DFT results

CH on Si-terminated IrSi(011) (cell axes b < a < c) pre-covered with 7.6 Si/nm², 1.57 nm² cell by rev-vdW-DF2 => shortest bond from adsorbate C to surface Si 1.91 Å, C-H bond length within the adsorbate 1.10 Å
acetic acid adsorbed on bare Si(111), with adatoms and rest atoms (2×2), coverage 0.65 per nm², intact by r²SCAN+rVV10 (remark: at best metastable, as a reacted form is lower in r2SCAN+rVV10; a bond of the surface opens) => shortest bond from adsorbate C to surface Si 1.97 Å, shortest bond from adsorbate O to surface Si 1.66 Å, largest change in C-O bond length on adsorption 0.230 Å, largest change in C-C bond length on adsorption 0.017 Å, largest change in C-H bond length on adsorption 0.006 Å
EtCp adsorbed on Si-terminated NiSi2(111) precovered with 15.6 Si per nm², 1.15 nm² cell by rev-vdW-DF2 => shortest bond from adsorbate C to surface Si 1.94 Å, longest C-C bond length within the adsorbate 1.52 Å
CH3 adsorbed on Si-terminated MnP-type RhSi(011) (axes b < a < c) precovered with 4.4 PF3 per nm², 1.58 nm² cell by rev-vdW-DF2 => shortest bond from adsorbate C to surface Si 1.89 Å, C-H bond length within the adsorbate 1.10 Å
cyclo[CH2CH2CH2CHCHCH](ads) on Si-terminated MoSi2(10-11) (hexagonal phase) by rev-vdW-DF2 => shortest bond from adsorbate C to surface Si 1.95 Å, longest C-C bond length within the adsorbate 1.54 Å
CHC adsorbed on Ru/Si-terminated CsCl-type RuSi(110) precovered with 9.3 SiCl per nm², 0.97 nm² cell by rev-vdW-DF2 (remark: the surface itself rearranges; the layer rearranges into a lower form than its reference) => shortest bond from adsorbate C to surface Si 1.81 Å, shortest bond from adsorbate C to surface Ru 2.05 Å, C-C bond length within the adsorbate 1.42 Å, C-H bond length within the adsorbate 1.09 Å